Computed values

r2SCAN meta-GGA run on L10 RhV, Co_V defect, on 1 of 16 sublattice sites (remark: doubtful: the cells may be in different spin or electronic states, so their differences needn't come from the stated change) finished: density of states within about 0.4 eV of the Fermi level = 0.970 states/eV per atom
DFT-LDA run on Cd3Zn2S5 in Imm2, (100) surface, 5.9 Å film finished: electron affinity = 3.9 eV
HSE06 hybrid DFT run on In2Eu in No. 74 finished: magnetic moment = 2.4 μB per atom
DFT (PBEsol) run on Ag2Te2O7 in Imma, V substituting for Te (site 2 of 2), 1 in 8 finished: substitution energy = -4.7 eV
DFT (PBEsol) run on In2GeS in No. 122, (1 1 0) surface plane, film 8.5 angstroms in thickness finished: surface energy = 0.5 J/m²
HSE06 hybrid DFT run on ordered Ba0.5Sr0.5Mg2Ti2O7 in No. 8 finished: mean distance from Sr to its nearest neighbour = 2.518 Å, mean distance from Ba to its nearest neighbour = 2.687 Å
PET-OMat-S (machine-learned potential) run on V2Sr3AsO7 in No. 8, distant pair finished: interaction energy of the pair (negative for attraction) = -0.637 eV
r2SCAN+rVV10 run on D0c AlPt3, Ni_Pt defect (site 1 of 2), on 1 of 24 sublattice sites finished: substitution energy = 0.5 eV
r2SCAN meta-GGA run on MoVP2 in No. 164, (10-10) surface plane, film 5.4 angstroms in thickness finished: work function = 4.9 eV
PBEsol+D3(BJ) run on LaAuS2 in C2/m finished: theoretical smallest direct gap = 1.539 eV
DFT (PBEsol) run on LiH2SeI in Pmma, Cl substituting for Se, 1 in 8 (remark: doubtful) finished: substitution energy = 1.2 eV
DFT (PBEsol) run on Y5Si3 in P63/mcm, Nb substituting for Si, 1 in 12 finished: density of states within about 0.4 eV of the Fermi level = 0.747 states/eV per atom
r2SCAN meta-GGA run on Sn3AsTe2 in No. 12 finished: density of states within about 0.4 eV of the Fermi level = 0.398 states/eV per atom
r2SCAN+rVV10 run on Ti3LiO6 in No. 146 finished: density of states within about 0.4 eV of the Fermi level = 0.362 states/eV per atom, spin polarisation near the Fermi level = 45.86 %, largest spin moment on one atom = 0.335 μB
HSE06 hybrid DFT run on pyrite-type PbO2 in Pa-3, Se substituting for O, 1 in 16 finished: theoretical gap between filled and empty levels = 0.000 eV
r2SCAN meta-GGA run on Ta2TiO6 in P42/mnm, (001) surface, 17.8 Å film finished: mean distance to the nearest neighbour = 1.957 Å, distance between the film's outermost nuclei = 16.64 Å, shortest distance between two atoms = 1.875 Å
r2SCAN meta-GGA run on Co2Pd in P-62m, (10-10) surface, 3.9 Å film finished: surface energy = 2.0 J/m²
DFT (PBEsol) run on RhMgSr2O6 in No. 87 (remark: not the ground state) finished: density of states within about 0.4 eV of the Fermi level = 0.499 states/eV per atom, spin polarisation near the Fermi level = -2.18 %, largest spin moment on one atom = 0.921 μB
r2SCAN meta-GGA run on ordered Mg0.25Cd0.25Zn0.5Te in No. 6 finished: theoretical widest gap near the Fermi level = 1.550 eV, theoretical gap between filled and empty levels = 1.550 eV
HSE06 hybrid DFT run on AlGa3Sc2N6 in No. 12, (1 0 0) surface plane, film 9.1 angstroms in thickness finished: surface energy = 2.2 J/m²
TASK run on InZnMoF6 in No. 149, neutral H_i defect, supercell of 27 atoms finished: net spin moment of the cell = 8 μB, largest spin moment on one atom = 2.708 μB
MS-B86bl run on Ag2HgGeSSe3 in Cm, (010) surface, 16.6 Å film (remark: doubtful: it includes the strain energy of another functional's geometry) finished: surface energy = 0.1 J/m²
DFT (PBEsol) run on Pd4PtFe5 in No. 123 finished: bulk modulus = 203 GPa
r2SCAN meta-GGA run on Sn2GeSi2 in C2/m, As substituting for Ge, 1 in 6 finished: density of states within about 0.4 eV of the Fermi level = 0.275 states/eV per atom